[hybrid DFT (HSE06)] Zn3CdSe4O12 [P-1] (remark: doubtful: it includes the strain energy of another functional's geometry): energy of mixing from CdSeO3 and ZnSeO3 in the Pnma structure = 4.654 meV/atom
[DFT (r2SCAN)] ordered Zn0.25Cd0.75SeO3 [P-1] (remark: doubtful: it includes the strain energy of another functional's geometry): energy of mixing from CdSeO3 and ZnSeO3 in the Pnma structure = 4.928 meV/atom